Simulation summary

Calculations on a surface W atom (bonded to 10 W, and to N of the adsorbate; 0.2 Å above the adsorbate-free surface's top heavy atom; one of 3 alike) beside intact adsorbed Zr(NMe2)4 on W(110) (clean surface) (coverage 0.88 × 10¹⁴ cm⁻²) with r2SCAN on r2SCAN+rVV10 geometries (remark: at best metastable, as a reacted form is lower) yield a Bader charge on W in the ground state of 0.17 e, an atoms-in-molecules (AIM) charge on W with the core vacancy present and its charge counted of -0.43 e and a CLS_max − CLS_min for W 4f7/2 over like atoms (initial state) of 0.11 eV.